Calculated properties

Cl adatom on Al/Rh-terminated RhAl(110) at an initial O coverage of 8.9 nm⁻², supercell area of 1.01 nm²
functional: rev-vdW-DF2
remark: the surface itself rearranges; may include a further rebuilding of the surface
nearest-neighbour Cl_ads–Al_surf distance: 2.10 angstrom